- RuO<sub>2</sub> (P4<sub>2</sub>/mnm, #136), decohesion between adjacent (001) planes, rutile structure, cleaved between atomic layers 1.55 Å apart, both surfaces terminated by Ru and O: RPBE on rescaled r2SCAN geometries (remark: not checked against measurements; alternating moments, which are left out, would lower it) rigid decohesion energy (sum over both surfaces, no relaxation) 3.85 J/m², rigid-block cohesive strength estimated at the separation of maximum traction in r2SCAN 37.6 GPa
- LiF (Fm-3m, #225), decohesion between adjacent (111) planes, split across an interplanar gap of 1.15 Å, exposing lithium on one face and fluorine on the opposite face: r2SCAN+rVV10 on r2SCAN geometries (remark: not checked against measurements; may depend on the slab's thickness) rigid decohesion energy (sum over both surfaces, no relaxation) 10.24 J/m²
- CoAl (Pm-3m), cleavage on the (110) plane, cut between atomic planes 1.99 Å apart, with Co and Al outermost on both sides: r2SCAN (remark: not checked against measurements; alternating moments, which are left out, would lower it) rigid decohesion energy (sum over both surfaces, no relaxation) 5.07 J/m², peak tensile stress in unrelaxed cleavage 38.1 GPa, displacement jump at peak traction 0.53 Å, unrelaxed work of separation per bond broken 0.45 eV